At the r2SCAN level, L10-ordered GaMn shows a theoretical density of 7.31 g/cm³, a signed distance to the hull of all other phases (positive above) of -52 meV atom⁻¹, an atomisation energy per atom of 3.27 eV/atom and a total density of states (TDOS) at E_F of 0.33 per eV per atom.
At the r2SCAN level, a CrHfAs(10-11) slab (No. 189) shows an E_surf of 1.74 J/m².
According to r2SCAN with spin-orbit coupling, self-consistent, tricobalt boride (Co3B) (No. 82) has a self-consistent r2SCAN magnetocrystalline anisotropy constant K of 0.26 MJ/m³ and a magnetocrystalline anisotropy energy (MAE) per magnetic atom from self-consistent r²SCAN calculations of 0.020 meV.
According to r2SCAN, TcMoP2 (No. 187) has a shear modulus μ of 111 GPa and a modulus of elasticity of 287 GPa.
At the r2SCAN+DMFT at 600 K with a fixed double counting, paramagnetic level, HfTaCo2 (Fm-3m) (double counting: fixed, bands: r2scan, kelvin: 600) shows an E_g (DMFT, paramagnetic) of 0.0 eV, a maximum persistent local moment μ_loc (one Cartesian component, paramagnetic DMFT) of 0.51 Bohr magnetons and a maximum DMFT instantaneous local moment √⟨m_z²⟩ of 1.48 Bohr magnetons.
At the r2SCAN+rVV10 level, Hg2GeBi4 (No. 156) shows a theoretical density of 9.95 g/cm³, a signed distance to the hull of all other phases (positive above) of 42 meV atom⁻¹, an atomisation energy per atom of 2.21 eV/atom and a total density of states (TDOS) at E_F of 0.18 per eV per atom.
At the r2SCAN level, a TiU(11-21) slab (No. 191) shows an E_surf of 2.13 J/m².
At the r2SCAN level, Li7O3 (No. 166) shows a theoretical density of 1.76 g/cm³, a signed distance to the hull of all other phases (positive above) of 98 meV atom⁻¹, an atomisation energy per atom of 3.64 eV/atom and a total density of states (TDOS) at E_F of 0.04 per eV per atom.